formula & case & method & remark & result \\
\hline
amorphous SiO2 with 4.1 OH per nm² & reaction O-[C3H9Si]* + TiBr4 → O-TiBr3* + [C3H9Si]Br at a full inhibitor layer of (dimethylamino)trimethylsilane (bound by SiMe3(NMe2) + H* → SiC3H9* + C2H7N; 2.8 per nm²), less one molecule per cell,, 1.45 nm² cell, gas at 10 Pa & transition-state theory on HSE06-D3(BJ)//r2SCAN+rVV10 & not checked against measurements; one patch of a glass that a learned potential made; the slab has a lower form; with estimated vibrations & common logarithm of the net per-site reaction rate in s⁻¹ at 250 °C, competition from other reactions ignored -13.6; common logarithm of the net per-site reaction rate in s⁻¹ at 400 °C, competition from other reactions ignored -10.6; common logarithm of the net per-site reaction rate in s⁻¹ at 550 °C, competition from other reactions ignored -8.7 \\
clean TiN (100) facet & reaction Mo(cht)(CO)3 → C10H7MoO3* + H* (by C-H scission, on the surface's metal atoms; Mo(cht)(CO)3 = tricarbonyl(cycloheptatriene)molybdenum) at a full inhibitor layer of ethanol (bound by EtOH → C2H5O* + ½ H2; 6.7 per nm²), 1.78 nm² slab cell, gas phase at 10 Pa & transition-state theory on rev-vdW-DF2//r2SCAN+rVV10 & not checked against measurements; from a constrained structure, not a true saddle; its electronic state is in doubt; other bonds change too; the final products' energy is unknown; with estimated vibrations & common logarithm of the net per-site reaction rate in s⁻¹ at 150 °C, competition from other reactions ignored -38.0; common logarithm of the net per-site reaction rate in s⁻¹ at 250 °C, competition from other reactions ignored -31.4; common logarithm of the net per-site reaction rate in s⁻¹ at 350 °C, competition from other reactions ignored -26.8 \\